## ordered MgSe₀.₄Te₀.₆ in I4̄m2
PBEsol+D3(BJ) results
electron effective mass: 0.18 electron masses

## In₂Si₂Te₃S₃ in Cm
r²SCAN+D3(BJ) results
electron effective mass: 0.33 electron masses

## MgCrO4 in I41/amd
DFT (PBEsol) results
electron effective mass: 1.45 electron masses

## KB₂NbO₆ in R3̄
DFT (r2SCAN) results
remark: doubtful
electron effective mass: 1.22 electron masses

## Mo₃SiGe₅ in C2
HISS results
electron effective mass: 0.49 electron masses

## CsCu3SSe in P3m1
DFT (r2SCAN) results
electron effective mass: 0.58 electron masses

## Sr₃Sc₂Ag₂O₅Se₂ in I4/mmm
r²SCAN+D3(BJ) results
electron effective mass: 0.41 electron masses

## Mn₃Mg₂STe₄ in R3m
DFT (r2SCAN) results
remark: not the ground state
electron effective mass: 0.18 electron masses

## InGaAl2Sb3As in Cm
DFT (r2SCAN) results
electron effective mass: 0.15 electron masses

## YInCO in P6₃mc
MS-B86bl results
electron effective mass: 0.27 electron masses

## Mg4SSe2Te in R3m
DFT (PBEsol) results
electron effective mass: 0.20 electron masses

## AlB₄N₅ in Imm2
DFT (PBEsol) results
remark: doubtful
electron effective mass: 0.40 electron masses

## RbMg₄P₃ in P4/mmm
DFT (PBEsol) results
electron effective mass: 0.37 electron masses

## SrBiBO4 in C2/m
DFT-LDA results
remark: doubtful
electron effective mass: 0.76 electron masses

## Ca₄AsSbO in I4mm
DFT (PBEsol) results
electron effective mass: 0.23 electron masses

## GaGeO₃ in P3̄1m
DFT-LDA results
electron effective mass: 0.29 electron masses